With RPBE//rev-vdW-DF2, we obtain for CC(O)CC(O)O* → OC(O)CCO* + C* on Ir(100) an activation barrier from the adsorbed reactant of 1.00 eV.

With rev-vdW-DF2, we obtain for an ordered monolayer of the phosphonic acid C10H6F17O3P (R-PO(OH)2 → RPO3H* + H*, R = 1H,1H,2H,2H-perfluorodecyl, H* on a surface anion) on clean α-Al2O3(1-102) surface (areal density 2.74 nm⁻², 2-molecule supercell) (remark: not checked against measurements; protons moved, so the layer isn't quite the equation's product) a reaction energy per molecule (from the uncoated surface and the gas, negative if favourable) of -4.63 eV and a reaction energy per area (from the uncoated surface and the gas, negative if favourable) of -12.7 eV/nm².

With ωB97X-D3(BJ), we obtain for the transition state of the gas-phase protolysis Ti(CH3)2Cp2 + HI → Ti(CH3)2CpI + CpH (reaction step 2 of 2 on the singlet potential energy surface) a magnitude of the imaginary frequency of 82 cm-1 and a total Hirshfeld charge on the first reactant's atoms of 0.49 e.

Calculations on the second activated complex formed as water breaks the Si–Ge bond of Si(GeH3)2(OH)-GeH3 (a cluster mimicking SiGe) with the help of NH3 in an aqueous medium (3 further explicit waters, etchant at 1 mol/L, direct path with no adduct; at this point: H transfer) with B3LYP-D4/C-PCM yield a Si-Ge distance (bond to the leaving group) of 4.077 Å and a magnitude of the imaginary frequency of 1413 cm-1.

Calculations on the band of the skeletal bend at N bonded to two C, Hf and Mg (mixed with the Hf-N stretch of N bonded to two C, Hf and Mg; one mode per cell) at the reacting site after the step Mg-O-H* + Hf(NMe2)4 → Mg-O-Hf(NMe2)3* + HNMe2 (earlier: MgCp2 binds at O-H and loses Cp as CpH, then H2O replaces the grafted group's Cp with OH, releasing CpH) on α-cristobalite SiO2(101) with 4.9 single silanols per nm² (1.6 nm² cell) with r2SCAN+rVV10 (remark: not checked against measurements; the product may have lower forms) yield an infrared intensity (per cell, field normal to the surface) of 1.4 km/mol.

With PBE0-D3(BJ)//ωB97X-D3(BJ), we obtain for the prereactive complex in the gas-phase abstraction reaction of Hf(CH3O)4 with OH forming Hf(CH3O)3(HCHO) and H2O (spin multiplicity 2) (remark: not checked against measurements) an enthalpy at 298 K relative to the separated reactants of -92.2 kJ/mol.

With r2SCAN meta-GGA, we obtain for Cl trapped at a vacancy of Ti in RuTi (Pm-3m) (Cl next to 8 Ru and 5 Ti, including the vacancy's formation, Cl taken from HCl with release of H2, removed Ti referred to the pure element) (remark: not checked against measurements) a solution energy (without zero-point energy) of 5.69 eV and a solution energy (with zero-point energy) of 5.67 eV.

With r2SCAN meta-GGA, we obtain for a Zn atom (with a share of the trapped electrons; neighbours O at 2.07, 2.18, 2.26 and 2.38 Å; nearest metal In at 2.68 Å; 5.28 Å from the defect) at interstitial H (charge -1; as a hydroxyl; nearest metals In at 2.3 Å, Zn at 2.3 Å, Zn at 2.6 Å, In at 2.7 Å and In at 2.8 Å) in amorphous indium gallium zinc oxide with an atomic ratio of In:Ga:Zn = 3:1:1 (remark: not checked against measurements; a learned potential made the glass; it may ionize in a larger cell; metals trap two of the electrons, and in HSE06 such forms are almost never as stable as charge +1; without the cell's charged background, about 0.2 eV higher per unit of positive charge; with the core hole its sign may differ) an initial-state Zn 1s binding-energy shift (relative to its element's mean in the defect-free film) of 0.87 eV and an initial-state Zn 1s binding-energy shift (relative to the same atom without the defect) of 0.41 eV.

With rev-vdW-DF2, we obtain for the reaction H2O* + O* → 2 OH* on Si/Ti-terminated C54-TiSi2(131) (axes a < b < c) (remark: not checked against measurements) a reaction energy (each species adsorbed separately) of -0.01 eV.

Calculations on interstitial Ar in WC (P-6m2) (most stable site, Ar taken from Ar gas) with r2SCAN+rVV10 on rescaled r2SCAN geometries (remark: not checked against measurements; the small cell strains the interstitial, raising its energy) yield a solution energy (without zero-point energy) of 16.43 eV and a solution energy (with zero-point energy from r2SCAN) of 16.50 eV.

With B3LYP-D4/C-PCM, we obtain for the second intermediate in the aqueous cleavage of the Zr-O bond of Zr(OH)3-OZr(OH)3 (a cluster model of ZrO2) by HF (2 further explicit waters, etchant at 1 mol/L, a path on which the metal first binds the new group; at this point: with the bond whole and a new group other than water on the metal) a Zr-O distance (bond to the leaving group) of 2.158 Å, a Zr-F distance (new bond) of 2.006 Å and an angle between the new bond and the bond to the leaving group of 157 degrees.

With r2SCAN+rVV10, we obtain for the reaction SbCl3(g) → SbCl2* + Cl* (dissociative adsorption; SbCl2 goes to the Si rest atom and Cl to the Si adatom) at an adatom and the nearest rest atom (bare Si and bare Si) on clean Si(111)-2×2 adatom surface (lateral cell area of 1.54 nm²) (remark: not checked against measurements) an adsorption energy before reaction (negative if bound) of -0.84 eV and a reaction energy (from the separated reactants to the product, at the best site found) of -2.70 eV.

With DFT (PBEsol), we obtain for substitutional Al on a Si site at the C54 TiSi2(001)/Ta-terminated WC-type TaN(0001) coincidence interface (area per solute 1.38 nm², commensurate at 7:19 surface cells, twist angle of 4.2°, in-plane strains of -1.2% and -1.8% in TaN, lattice axes labelled a < b < c) (remark: not checked against measurements; an idealized interface, with no sites tried inside the TaN) a segregation energy from a substitutional site in bulk TiSi2 (negative if bound) (most stable site) of -0.27 eV.

With HSE06 on r2SCAN geometries, we obtain for an O atom (bonded to 4 In; 2.87 Å from the defect) at an O vacancy holding one H (charge +1; as H on metal; the missing O was bonded to 1 In and 2 Zn; nearest metals Zn at 1.8 Å, Zn at 1.9 Å, In at 2.0 Å, In at 3.2 Å and In at 3.7 Å) in amorphous In-Zn oxide (In:Zn = 5:1) (remark: such values missed their lab check; a learned potential made the glass) a quadrupole coupling C_Q of ¹⁷O of 2.29 MHz.

Calculations on V_N at the perfect screw dislocation core in cubic B1 N1 (F-43m) (b = 1/2⟨110⟩, u = ⟨110⟩, minimum-energy core found, linear defect density of one per 10.2 Å) with HSE06 on r2SCAN geometries (remark: the same calculation in r2SCAN missed its lab check in Si) yield a binding energy to the dislocation (positive if they attract, charge +1) of 2.08 eV.

Calculations on platinum replacing titanium in rutile TiO2 (P4_2/mnm) (net spin moment: 1 μB for charge +1, 0 μB for charge 0) with HSE06 hybrid DFT (remark: depends on the cell's size; the host also self-traps holes; such barriers missed their lab check, and real ones can be far lower) yield a classical capture barrier from the configuration-coordinate curves (hole capture at charge 0) of 0.00 eV and a Marcus capture barrier (hole capture at charge 0) of 0.01 eV.

Calculations on InAlP2, P-4m2 phase, with 3.12% of P replaced by Te (6.8 × 10^20 cm^-3) (non-SOC calculation, ordered alloy host at its undoped r2SCAN lattice constants, periodic neutral impurity array) with LAK on r2SCAN geometries (remark: the same calculation in HSE06 missed its lab check) yield an optical effective mass (undoped host with as many electrons in rigid bands) of 0.462 m_e and a unscreened plasma energy (undoped host with as many electrons in rigid bands) of 1.43 eV.

With optB88-vdW//rev-vdW-DF2, we obtain for the reaction CH3OH* → CH2OH* + H* on Ru(0001) precovered with 1.3 (Cp) per nm² (1.59 nm² cell) (remark: the same calculation in rev-vdW-DF2 missed its lab check on clean surfaces' barriers; the clean surface's cell may differ in width) an energy of the transition state less that on the clean surface, both relative to the gas of 0.10 eV.

Calculations on the reaction Rh(MeCp)(chd)* + O* → Rh(MeCp)* + cyclo[CH(O)CHCH2CH2CHCH]* on Rh(211) precovered with 7.9 O per nm² (1.78 nm² cell, chd: 1,3-cyclohexadiene) with harmonic transition-state theory on RPBE//rev-vdW-DF2 (remark: the layer rearranges into a higher form than its reference, and a lower one may exist; an adsorbate's ring lies on the surface, and has nearly left its metal; the barrier may be too low, as DFT didn't follow the whole path; an earlier saddle may be higher; may be too fast, as any rise to the separated fragments isn't counted) yield a log10 of the forward rate constant in s⁻¹ (200 °C, per site at unit coverages) of 1.0, a log10 of the forward rate constant in s⁻¹ (300 °C, per site at unit coverages) of 3.0 and a log10 of the forward rate constant in s⁻¹ (400 °C, per site at unit coverages) of 4.5.

With HSE06 hybrid DFT, we obtain for Al on Ge's site next to In on Ge's site in diamond-cubic Ge (Fd-3m) (net spin 0 μB at charge 0 and 1 μB at charge -1) (remark: the pair isn't bound at some charges; such energies were too low in their lab check) a vertical emission energy if radiative (electron capture at charge 0) of 0.51 eV, a vertical photoionization energy (electron release from charge -1) of 0.75 eV and a vertical photoionization energy (hole release from charge 0) of 0.28 eV.

With r2SCAN ΔSCF on r2SCAN+rVV10 geometries, we obtain for an N atom (in C4H13N2Si; bonded to 2 C and Si; accepting an H bond from N; one of 2 alike) of the adsorbed product of the step N-H* + SiH(NMe2)3 → N-SiH(NMe2)2* + HNMe2 on AlN(10-10) with one NH2 on each surface Al atom and one H on each surface N atom (at a coverage of 1.08/nm²) (remark: its lab check passed, but had no case like this; the product may have lower forms) a core-level N 1s binding energy (from the vacuum level of the adsorbate-free surface, calibrated to one measured line) of 402.64 eV, a core-level N 1s binding-energy shift (relative to the substrate's own line) of 1.78 eV, an initial-state part of the N 1s shift (relative to the substrate's own line) of 0.79 eV and a final-state (screening) part of the N 1s shift (relative to the substrate's own line) of 0.99 eV.

With harmonic transition-state theory on RPBE//rev-vdW-DF2, we obtain for the reaction ScCp2Cl* → ScCp2* + Cl* on Al/Sc-terminated Al3Sc(111) precovered with 10.3 H per nm² (lateral cell area: 2.03 nm²) (remark: may be too fast, as any rise to the separated fragments isn't counted; the reactant is unbound in this method, so this means little) a log10 of the forward rate constant in s⁻¹ (200 °C) of 4.4, a log10 of the forward rate constant in s⁻¹ (300 °C) of 5.8 and a log10 of the forward rate constant in s⁻¹ (400 °C) of 6.8.

With r2SCAN meta-GGA, we obtain for an O atom (neighbours Zn at 1.89 Å (which has 4 O), Zn at 1.92 Å (4 O), Zn at 2.00 Å (4 O), Zn at 2.13 Å (3 O); 3.31 Å from the defect) at an O vacancy (charge 0; the missing O was bonded to 1 Ga and 2 Zn; nearest metals Zn at 1.6 Å, Zn at 1.6 Å, Ga at 1.6 Å, Zn at 3.3 Å and Zn at 3.4 Å) in gallium zinc oxide (amorphous, 1 Ga per 2 Zn) (remark: such values missed their lab check; a learned potential made the glass; the sign means little, as η is near 1) a quadrupole coupling C_Q of ¹⁷O of -1.29 MHz and a field-gradient asymmetry η of 0.93.

Calculations on a Si dangling bond backed by C_2O in the interface region of SiO2 on the 3C-SiC(001) substrate (0.8 Å into the 3C-SiC from interface 2) with TASK (remark: one site in one model; one charge is only metastable; the same calculation in HSE06 failed its lab check) yield a transition level above valence band of 3C-SiC (0/-1) of 2.77 eV.

With r2SCAN-D4/SMD//B3LYP-D4 with 12 explicit outer waters, we obtain for the equilibrium [La(C3H2O4)(H2O)8]⁺ + C3H2O4²⁻ ⇌ [La(C3H2O4)2(H2O)7]⁻ + H2O in aqueous solution (ligand, in any protonation state: malonate) (remark: the same calculation in ωB97M-V/SMD missed its lab check; the method's mean absolute error on like measurements is 2.9 log units) a log10 of the binding constant at 25 °C of 0.7.

Calculations on cyclo[C(CH3)(SiI)CHCHCHCH]* splitting into cyclo[C(CH3)(Si)CHCHCHCH]* and I* on Si-terminated HfSi(210) (lattice axes b < c < a) with r2SCAN+rVV10//rev-vdW-DF2 (remark: not checked against measurements) yield a reaction energy (each species adsorbed separately) of 0.20 eV.

Calculations on gaseous Ir(EtCp)(CO) (name: carbonyl(ethylcyclopentadienyl)iridium) with binary-encounter-Bethe (BEB) theory on G0W0 levels//ωB97X-D3(BJ) (remark: not checked against measurements; a ground state's spin is unsure) yield a total electron-impact ionization cross section at 50 eV of 26.9 Å², a total electron-impact ionization cross section at 70 eV of 28.2 Å², a total electron-impact ionization cross section at 100 eV of 27.4 Å², a total electron-impact ionization cross section at 200 eV of 21.8 Å², a total electron-impact ionization cross section at 500 eV of 12.8 Å² and a total electron-impact ionization cross section at 1000 eV of 7.80 Å².

Calculations on Rh_6 cluster on the hydroxylated (-111) surface of monoclinic HfO2 with 2.3 nm⁻² terminal OH and 2.3 nm⁻² bridging OH (most favorable stacked or standing-up configuration) with r2SCAN+rVV10 yield a shortest Rh-Rh distance within the cluster of 2.39 Å, a shortest distance to a surface O atom of 2.05 Å, a net Bader charge on the cluster of 0.04 e, a net Hirshfeld spin moment on the cluster of 2.1 μB and an adhesion energy against the free cluster frozen in this shape (positive if bound) of 6.64 eV.

With HSE06+D3(BJ), we obtain for the H interstitial near the amorphous SiO2/monolayer MoS2 interface (5.1 Å from interface 2 in a-SiO2, bonded to 1 O for q = +1 and to 1 Si for q = -1) (remark: one site in one model; shallow levels aren't counted; its depth differs with its charge) a stable charge with the Fermi level at the VBM of monolayer MoS2 of 1 e and a stable charge with the Fermi level at the CBM of monolayer MoS2 of -1 e.

Calculations on a Si atom (bonded to 3 Si at 2.36 to 2.38 Å and 1 Ge at 2.42 Å; 5.6 Å from the defect's centre; 1.7 Å into the Si0.75Ge0.25 from the Si0.75Ge0.25/SiO2 interface at the channel's upper face) at interstitial H (charge 0; spin moment 1 μB; 1.4 Å into the amorphous SiO2 from the Si0.75Ge0.25/SiO2 interface at the channel's upper face) in a stack of HfO2/SiO2 bilayer on (001)-oriented Si0.75Ge0.25 epitaxially strained to the Si lattice with HSE06 ΔSCF (remark: atoms' shifts narrowly missed their lab check; one small model of the interface; the alloy is an ordered stand-in; the mean of any spin-split line; the frozen core made Si's shifts 12% too large in test molecules) yield a core-level Si 2p binding-energy shift (relative to the mean line inside the Si0.75Ge0.25 without the defect) of -0.06 eV.

Calculations on interstitial He at the coherent twin boundary on (111) in GaP (F-43m) (a rotation twin, charge 0, relative to its lowest site in the bulk) with r2SCAN (VASP) (remark: not checked against measurements) yield a site energy (0.1 Å from the fault's middle towards the anion face, beside 3 Ga and 3 P) of -0.226 eV, a site energy (3.6 Å from the fault's middle towards the anion face, beside 4 Ga) of 0.001 eV, a site energy (6.7 Å from the fault's middle towards the cation face, beside 4 P) of 0.193 eV and a site energy (9.1 Å from the fault's middle towards the anion face, beside 4 P) of 0.193 eV.

With r2SCAN meta-GGA, we obtain for ZnO (P63mc) at a doping level of 1.2×10²¹ cm⁻³ (2.78% substitution of Zn by As) (periodic array of neutral dopants, at the undoped r2SCAN lattice, site symmetry m) (remark: the same calculation in HSE06 missed its lab check; another form is close in energy, and other methods may prefer it) a change from spin-orbit coupling in the optical effective mass (undoped host with as many electrons in rigid bands) of 0.0 %.